Calculated properties

Na2Sr2CS in P-6, Br substituting for S (site 2 of 3), 1 in 6 by HSE => calculated gap between filled and empty levels 0.000 eV
ordered Ga0.75Al0.25As in Cm, Ga_Al[0] defect, 32-atom cell, μ_i = μ_i(pure element) by SevenNet-l3i5 (machine-learned potential) => defect formation energy 0.33 eV
CaH2O2, neutral O vacancy in a sheet, 35-atom cell by GGA-PBE => height between the outermost atoms 4.225 Å, mean outward shift of the defect site's first shell of neighbours -1.055 Å, largest shift of a host atom 1.055 Å
CrMoN2 in P3m1 by GGA-PBE (remark: doubtful) => density of states within about 0.4 eV of the Fermi level 0.590 states/eV per atom